DFT results

NbCrAlC in P-6m2, (11-20) surface, 7.4 Å film by PET-OMat-S (machine-learned potential) => surface energy per unit area 2.35 J/m^2
C54 TiGe2 in Fddd, (010) surface, 8.5 Å film by PBEsol => surface energy per unit area 1.55 J/m^2
C1 N2 Ti2 Zr1 (110) in #139, thickness t = 8.8 Å by r2SCAN => surface energy per unit area 1.21 J/m^2
Cr2 O6 V1 (001) in #136, thickness t = 8.6 Å by PBEsol => surface energy per unit area 1.48 J/m^2